HISS run on In vacancy near where Al2O3 meets the cation-terminated (001) face of In0.5Ga0.5As, 9.3 Å into the In0.5Ga0.5As from interface 2, the lower cation-terminated (001) face of In0.5Ga0.5As against Al2O3, at a site bonded to 4 As (remark: one site in one model; the defect moves or rebonds away from this site; the same calculation in HSE06 missed its lab check) finished: transition level above valence band of In0.5Ga0.5As (+3/+1) = 0.30 eV, transition level above valence band of In0.5Ga0.5As (+1/-2) = 0.56 eV